First-principles data

Within r2SCAN, SrNbO3(001) surface [Imma] is found to have a surface formation energy of 1.44 J/m^2.
CaBeSiO4 [I-4] was studied in a learned potential, Reuss's bound at 300 K, on a structure that the potential relaxed and DFT didn't, where its bulk modulus in the Reuss approximation at 300 K computed with a machine-learned force field equals 93.7 GPa.
Within r2SCAN+rVV10, MgGa2SiAs4 [Pmn21] is found to have a formation energy of -0.41 eV atom⁻¹.
Within r2SCAN+rVV10, Sr15LaBi12Br4 [Im-3m] is found to have a smallest principal plasma frequency ħω_p of 2.24 eV, a ratio of the second-largest to the largest principal plasma energy of 1, a planar-surface αs of 66 %, a visible light transmittance of a film 200 nm thick of 6 %, a −ε′/ε″ (555 nm) of 0.00 and a 555 nm reflectivity of 16 %.